First-principles data

Within r2SCAN on r2SCAN+rVV10 geometries, a surface Ti atom (bonded to 4 O, and to 2 F of the adsorbate; 1.2 Å below the adsorbate-free surface's top heavy atom; Ti-O 1.82 to 2.00 Å, Ti-adsorbate F 1.87 to 2.13 Å) beside reacted MoF6 (split into F4MoO (with O from the slab, on O and Ti) and 2 × F (on Ti)) on bare rutile-phase TiO2 (110) substrate (coverage 0.87 per nm²) (remark: other products may be lower; less sure, as electrons probably drifted into a level that the hole pulls down) is found to have a Bader charge on core-ionised Ti, counting the hole's positive charge of 2.15 e.